First-principles data

According to r2SCAN+rVV10, hydroxylated wurtzite ZnO(0001), with 5.6 bridging OH per nm², after replacing 1.8 OH per nm² by F (1.08 nm² cell) (remark: from a provisional projection; the polar slab has an unscreened field) has a mean ICOHP per F–Zn bond, added F with 3 Zn neighbours of -0.94 eV and a mean F-Zn bond order (ICOBI) for added F bonded to 3 Zn of 0.12.